First-principles data

At the r2SCAN with HSE06 band edges level, N on O's site in Ca2TiO4 [Pnma] (site 4c at 0.05 0.25 0.72) (remark: further charges may be stable) shows an unpaired electron number in the q = +3 state of 0.00, an unpaired electron number in the q = 0 state of 1 and an unpaired electron number in the q = -1 state of 0.00.
According to r2SCAN+rVV10 with HSE06 band edges, interstitial In in Sr3In2P4 [Pnnm] has an unpaired electron number in the q = +3 state of 0.00, an unpaired electron number in the q = +2 state of 1 and an unpaired electron number in the q = +1 state of 0.00.
At the r2SCAN with HSE06 band edges level, a manganese atom occupying a hafnium lattice site in SnHfO4 [Cmmm] (remark: further charges may be stable) shows an unpaired electron number in the q = 0 state of 3, an unpaired electron number in the q = -1 state of 4 and an unpaired electron number in the q = -2 state of 5.
At the r2SCAN with HSE06 band edges level, Cl on O's site in BaTe2O6 [Cmcm] (site 4c at 0 0.73 0.25) shows an unpaired electron number in the q = +1 state of 0.00, an unpaired electron number in the q = 0 state of 1 and an unpaired electron number in the q = -1 state of 0.00.
At the r2SCAN+rVV10 with HSE06 band edges level, a vacancy on the oxygen sublattice in alpha-SeO2 (site 8h at 0.06 0.83 0) (remark: further charges may be stable; The perfect crystal gains by a distortion that a defect or a carrier set off in another calculation, so it is probably unstable at 0 K, and these numbers are for the undistorted form) shows an unpaired electron number in the q = +2 state of 0.00, an unpaired electron number in the q = +1 state of 1 and an unpaired electron number in the q = 0 state of 0.00.
At the r2SCAN with HSE06 band edges level, a vanadium atom occupying a hafnium lattice site in HfKS2F [P21/m] shows an unpaired electron number in the q = +1 state of 0.00, an unpaired electron number in the q = 0 state of 1, an unpaired electron number in the q = -1 state of 2 and an unpaired electron number in the q = -2 state of 3.
According to r2SCAN with HSE06 band edges, Ti on Nb's site in LaNbO4 [I41/a] (remark: further charges may be stable) has an unpaired electron number in the q = +2 state of 1, an unpaired electron number in the q = +1 state of 0.00 and an unpaired electron number in the q = -1 state of 0.00.
According to r2SCAN with HSE06 band edges, a calcium-on-zirconium antisite defect in V2ZrCaO8 [I-4m2] (remark: further charges may be stable) has an unpaired electron number in the q = -1 state of 1 and an unpaired electron number in the q = -2 state of 0.00.